DFT results

Crystal, Symmetry, System, Theory, Remark, Result
Al2O3 on GaN(0001), -, Al atom (bonded to 3 O at 1.68 to 1.73 Å; 2.0 Å from the defect's centre; 4.6 Å into the amorphous Al2O3 from the interface at the Ga face (0001) of GaN) at an O vacancy (charge +2; 4.8 Å into the amorphous Al2O3 from the interface at the Ga face (0001) of GaN) in a stack, PBEsol ΔSCF on HSE06 geometries, atoms' shifts narrowly missed their lab check; one small model of the interface; the glass has partly ordered; includes a wider rearrangement of the stack; a final state kept from drawing electrons into an empty level; the frozen core made Al's shifts 12% off in test molecules, core-hole relaxation contribution to the Al 2p chemical shift vs. the defect-free a-Al₂O₃ interior average 0.03 eV
alpha-quartz O₂Si, P3₂21, "defect pair of Al at the Si position and an O vacancy, charge +1, atom: Al with 3 O at 1.65 to 1.68 Å, part of the defect", r2SCAN ΔSCF, "such values missed their lab check, which had only other elements", final-state screening term in ΔE_B(Al 2p) relative to Al_Si(q = -1) 0.15 eV
ZrO₂ on Al₂O₃ (both amorphous), -, Al atom (bonded to 5 O at 1.79 to 2.04 Å; 1.7 Å from the defect's centre; 2.0 Å into the amorphous Al2O3 from the interface) at an O vacancy (charge +2; 0.3 Å into the amorphous Al2O3 from the interface) in a stack, PBEsol ΔSCF on HSE06 geometries, atoms' shifts narrowly missed their lab check; one small model of the interface; includes a wider rearrangement of the stack; atoms move off their sites; the defect has rebonded away from its first site; the frozen core made Al's shifts 12% off in test molecules, core-hole relaxation contribution to the Al 2p chemical shift vs. the defect-free a-Al₂O₃ interior average -0.18 eV
Al2O3 on Al0.25Ga0.75N(0001), -, Al atom (bonded to 2 O at 1.79 to 1.94 Å and 2 N at 1.87 to 1.89 Å; 2.0 Å from the defect's centre; 0.8 Å into the Al0.25Ga0.75N from the interface at the Ga face (0001) of Al0.25Ga0.75N) at an N vacancy (charge +3; 1.5 Å into the Al0.25Ga0.75N from the interface at the Ga face (0001) of Al0.25Ga0.75N) in a stack, PBEsol ΔSCF on HSE06 geometries, atoms' shifts narrowly missed their lab check; one small model of the interface; the glass has partly ordered; includes a wider rearrangement of the stack; atoms move off their sites; the frozen core made Al's shifts 12% off in test molecules, final-state term of ΔE_B(Al 2p) relative to the same atom in the defect-free model 0.05 eV